Calculated properties

Formula  Symmetry  Functional  Remark  Result
CsKAg₂F₆  No. 97  WC  doubtful: it includes the strain energy of another functional's geometry  energy of mixing from CsAgF3 and KAgF3 in the I4/mcm structure 2.861 meV/atom
CoNiSi2  P21  MACE-MPA-0 (machine-learned potential)  -  energy of formation -0.54 eV/atom